When Cu2TeCl6 [R-3] is calculated with r2SCAN+rVV10, the Cu 3d orbital occupancy per atom is 9.8, the occupied Cu 3d band center relative to the valence band maximum is -0.75 eV, the Te 5s orbital occupancy per atom is 1.9, the occupied Te 5s band center relative to the valence band maximum is -11.22 eV, the Te 5p orbital occupancy per atom is 2.7 and the Cl 3p orbital occupancy per atom is 5.4.